DFT results

We ran DFT (PBEsol) on Ce3InO (space group Pm-3m) and found that its V/N is 22 A^3/atom.